Calculated properties

When C$_{8}$H$_{18}$Cl$_{4}$Si$_{2}$ (space group P$\bar{1}$) is calculated with HSE06, the theoretical band gap is 5.56 eV.
We ran r²SCAN on Ga5 La1 (space group I4/mmm) and found that its states at the Fermi level per eV per atom of its element (La 5d) is 0.35, its states at the Fermi level per eV per atom of its element (La 4f) is 0.12, its states at the Fermi level per eV per atom of its element (Ga 4s) is 0.039 and its states at the Fermi level per eV per atom of its element (Ga 4p) is 0.14.
When Au1 Ba2 (space group C2/m) is calculated with r²SCAN+rVV10, the theoretical band gap is 0.00 eV.
When CoHf6Br15 (space group Im-3m) is calculated with r²SCAN+rVV10, the volume is 27.0 Å³/atom.